First-principles data

## TiSm$_{3}$Sb$_{5}$ (P6$_{3}$/mcm)
r2SCAN+rVV10 results
nearest neighbours (Ti–Sb): 2.84 Å
nearest neighbours (Sb–Sb): 3.08 Å
nearest neighbours (Sm–Sb): 3.14 Å

## HfBaS$_{3}$ (C2/m)
r2SCAN+rVV10 results
formation energy: -2.1 eV per atom

## HfTeSe (P3m1)
r2SCAN+rVV10 results
band centre from the Fermi level (filled shells, Se 4p): -3.64 eV

## Ni5Au (Cmmm)
DFT-r2SCAN results
magnetisation: 0.61 T
spin polarisation at Fermi level: -78 %

## MoTlRb$_{2}$Cl$_{6}$ (P2$_{1}$/m)
r2SCAN+U+rVV10 results
volume: 30 Å³ per atom

## In$_{5}$NbHf$_{6}$ (Cmmm)
DFT-r2SCAN results
states at the Fermi level: 0.56 per eV per atom

## AgRbCs$_{2}$F$_{6}$ (Fm$\bar{3}$m)
DFT-HSE06 results
computed band gap: 3.1 eV

## MnCu$_{3}$Se$_{2}$S$_{2}$ (Cmm2)
DFT-r2SCAN results
electrons per atom (filled shells, Cu 3d): 9.6
band centre from the valence band top (filled shells, Cu 3d): -2.71 eV
electrons per atom (filled shells, Mn 3d): 5.6
band centre from the valence band top (filled shells, Mn 3d): -3.17 eV
electrons per atom (filled shells, Se 4p): 4.6
band centre from the valence band top (filled shells, Se 4p): -3.52 eV

## RaHAt (P4/nmm)
r2SCAN+rVV10 results
nearest neighbours (Ra–H): 2.81 Å
nearest neighbours (H–At): 3.68 Å

## Q-phase NbNaO$_{3}$
DFT-r2SCAN results
hole mass (along a): 2.5 m_e
hole mass (along b): 4.5 m_e
hole mass (along c): 4.8 m_e

## AgBi2CuO2S2 (P-4m2)
DFT-HSE06 results
computed least direct gap: 1.66 eV
computed band gap with spin-orbit coupling: 1.07 eV
computed least direct gap with spin-orbit coupling: 1.32 eV

## Ag$_{2}$PdS$_{2}$O$_{8}$ (P$\bar{1}$)
r2SCAN with spin–orbit coupling results
valence spin splitting: 0.00 meV
valence spin splitting coefficient α: 0.00 eV Å
conduction spin splitting: 0.00 meV
conduction spin splitting coefficient α: 0.00 eV Å

## PtLaBN (P4/nmm)
DFT-r2SCAN results
volume: 14 Å³ per atom

## Al$_{5}$Ag$_{3}$La$_{2}$ (P$\bar{4}$m2)
DFT-r2SCAN results
reflectance (450 nm): 59 %
reflectance (550 nm): 66 %
reflectance (633 nm): 63 %
reflectance (650 nm): 62 %

## FeScP (P$\bar{6}$2m)
DFT-r2SCAN results
computed band gap: 0.0 eV

## AlMnCo$_{2}$ (P4/mmm)
DFT-r2SCAN results
states at the Fermi level per eV per atom of its element (Co 3d): 0.50
states at the Fermi level per eV per atom of its element (Mn 3d): 0.35
states at the Fermi level per eV per atom of its element (Al 3p): 0.13

## AuK$_{6}$I$_{5}$ (C2/m)
r2SCAN+rVV10 results
electrons per atom (filled shells, K 3p): 6.0
band centre from the valence band top (filled shells, K 3p): -12.47 eV
electrons per atom (filled shells, Au 5d): 10
band centre from the valence band top (filled shells, Au 5d): -0.85 eV
electrons per atom (filled shells, I 5p): 5.7
band centre from the valence band top (filled shells, I 5p): -0.84 eV

## MnTi$_{3}$Sn$_{2}$P$_{6}$O$_{24}$ (R3)
r2SCAN+U results
site moments (Mn): 4.18 μB

## CoLi$_{4}$H$_{6}$ (P4/mnc)
DFT-r2SCAN results
log moment slope with log volume: -0.01
hydrostatic bulk modulus: 31.0 GPa

## Mg3Au4In (P4/mmm)
DFT-r2SCAN results
unscreened plasma energy of free electrons: 7.91 eV
least unscreened plasma energy over polarisations: 7.84 eV
plasmonic quality −ε1/ε2 at 633 nm: 1.8
sunlight absorbed by an opaque piece: 16 %
daylight through a 10 nm film: 20 %
width of hyperbolic range: 0.00 eV

## AlLaSi (I$\bar{4}$m2)
DFT-r2SCAN results
mean Bader charge (La): 1.34 e
mean Bader charge (Si): -1.73 e

## Sc6TaO12 (R-3)
DFT-r2SCAN results
mean Bader basin volume (Sc): 8.4 Å³
mean Bader basin volume (Ta): 8.9 Å³
mean Bader basin volume (O): 13.1 Å³

## Ga$_{5}$Pt$_{4}$La$_{2}$ (Fmmm)
DFT-r2SCAN results
states at the Fermi level: 0.31 per eV per atom

## W$_{2}$CaSrO$_{8}$ (I$\bar{4}$m2)
DFT-r2SCAN results
quadrupole coupling size (Ca): 1.97 MHz
highest NQR line (Ca): 0.422 MHz